{"formula": "RhPt2Zn4", "sg": "I4/mmm", "xc": "r2SCAN", "E_form [eV/atom]": -0.51}
{"formula": "Hf2SnSb3", "sg": "P-4m2, no. 115", "xc": "HSE06", "electronic density of states near the Fermi level (within about 0.4 eV) [states/eV per atom]": 0.296}
{"formula": "TaIrCoAl", "sg": "P4mm, no. 99", "case": "V_Al[0] center, 32-atom cell", "xc": "AM05", "electronic density of states near the Fermi level (within about 0.4 eV) [states/eV per atom]": 0.733}
{"formula": "ScHfTi2Sb2", "sg": "I4mm", "case": "(100) surface, 9.9 Å film", "xc": "r2SCAN", "γ_surf [J/m2]": 1.65}